| Compound | System | Theory | Remark | Result |
|---|---|---|---|---|
| Si(100)-2×1 with the dangling bond of every dimer atom saturated by one Br | etch step (*Si)2(*SiBr)SiBr + H2O(g) → (*Si)2(*SiBr)Si(OH) + HBr(g) (H2O replacing Br), 1.18 nm² cell | r²SCAN+rVV10 | its k-points omit Γ, so the gap may be too wide | highest occupied level of the slab relative to the vacuum level before reaction -5.95 eV; LUMO level of the slab before the etch step (E_vac = 0) -4.47 eV; slab HOMO energy vs. vacuum after reaction, with any gas-phase product removed -5.91 eV; vacuum-referenced energy of the slab's lowest unoccupied state after reaction and desorption of any volatile product -4.41 eV |
| α-quartz SiO2(0001) with 9.7 F per nm² | etch step (*O)2SiF2 + HF(g) + H2O(g) → (*O)SiF3 + *OH + H2O(g) (HF breaking the Si-O back bond, with H2O as the proton's relay), 1.44 nm² cell | r²SCAN+rVV10 | a state may be no true minimum; one edge is a state of the slab's back | slab HOMO energy vs. vacuum after reaction, with any gas-phase product removed -9.24 eV; vacuum-referenced energy of the slab's lowest unoccupied state after reaction and desorption of any volatile product -2.69 eV |
| hydroxylated m-HfO2(-111) surface with 2.3 nm⁻² terminal OH, 2.3 nm⁻² bridging OH and 2.3 nm⁻² H2O | reaction O-H* + Si2Cl6 → O-Si(SiCl3)Cl2* + HCl (first ligand exchange; SiCl3 = trichlorosilyl), 1.31 nm² cell | r²SCAN+rVV10 | - | highest occupied level of the slab relative to the vacuum level before the reaction -6.56 eV; vacuum-aligned lowest empty level of the slab before the surface reaction -1.74 eV |
| Ge(100)-(2×1), with one H on each dimer atom | etch step (*Ge)2Ge(OH)2 + HF(g) → (*Ge)GeF(OH)2 + *GeH (HF breaking the Ge-Ge back bond; once the site has reacted with 1 H2O), 1.28 nm² cell | r²SCAN+rVV10 | its k-points omit Γ, so the gap may be too wide | highest occupied level of the slab relative to the vacuum level before reaction -4.94 eV; LUMO level of the slab before the etch step (E_vac = 0) -3.51 eV |
| monoclinic ZrO2(001) hydroxylated to 7.5 bridging OH/nm² | reaction O-H* + WF6 → O-WF5* + HF (first ligand exchange), 1.07 nm² cell | r²SCAN+rVV10 | - | slab HOMO energy vs. vacuum after reaction (any gas-phase product removed) -8.01 eV; vacuum-referenced LUMO level of the slab after the step and desorption of any gaseous product -4.52 eV; reaction-induced change in the cell's outward surface dipole, with any gaseous byproduct removed, relative to the surface before the step -0.56 e Å |
| β-Si3N4(0001) with 6.0 NH2 and 6.0 NH per nm² | reaction N-H* + SnMe4 → N-SnMe3* + CH4 (first ligand exchange), 1.50 nm² cell | r²SCAN+rVV10 | - | highest occupied level of the slab relative to the vacuum level before the reaction -4.24 eV; vacuum-aligned lowest empty level of the slab before the surface reaction -0.54 eV; change in outward dipole moment per cell from the initial surface to the transition state -0.34 e Å |